Simulation summary

Task: estimate the HSE06 hybrid DFT result for WSTe [P-3m1, no. 164] (on the lattice of HfSTe).
Answer: DOS near E_F (about ±0.2 eV) 0.404 states/eV per atom

Task: estimate the OFR2 result for cubic antiperovskite copper palladium nitride.
Answer: DOS near E_F (about ±0.2 eV) 0.100 states/eV per atom

Task: estimate the rSCAN result for AlCu3 [Cmmm, no. 65] (on the lattice of NiCu3).
Answer: DOS near E_F (about ±0.2 eV) 0.262 states/eV per atom and Fermi-surface average of v_F 9.266 10⁵ m/s

Q: What does HSE06 hybrid DFT give for Hf3C2N [P-3m1, no. 164] (+1.8% shear strain between [0001] and [1-100])?
A: The DOS near E_F (about ±0.2 eV) is 0.127 states/eV per atom, the total energy per atom referenced to zero strain is 2.624 meV atom⁻¹ and the τ is 3.845 GPa.

Task: estimate the PBEsol+SOC result for Sn3MnO [Pm-3m].
Answer: DOS near E_F (about ±0.2 eV) 0.493 states/eV per atom, maximum local spin moment 4.026 Bohr magnetons and maximum absolute local orbital moment 0.027 Bohr magnetons

Q: What does r2SCAN meta-GGA give for Cu2GaSi [P4/mmm, no. 123] (on the lattice of Ni2GaSi)?
A: The DOS near E_F (about ±0.2 eV) is 0.365 states/eV per atom, the direction-averaged Drude plasma frequency is 9.627 eV, the in-plane Drude plasma frequency is 9.196 eV, the bare c-axis plasma frequency ω_p,c is 10.43 eV, the ρ_0λ averaged over transport directions is 5.849 10⁻¹⁶ Ω m² and the basal-plane ρλ is 6.299 10⁻¹⁶ Ω m².

Task: estimate the r2SCAN meta-GGA result for VNi2Ga [Fm-3m].
Answer: DOS near E_F (about ±0.2 eV) 0.769 states/eV per atom and Fermi-surface average of v_F 2.694 10⁵ m/s

Q: What does r2SCAN meta-GGA give for In2GaNSb2 [P3m1, no. 156] (remark: doubtful: the average over energy may be far from the value at the Fermi level itself, and can even change the other way)?
A: The DOS near E_F (about ±0.2 eV) is 0.178 states/eV per atom.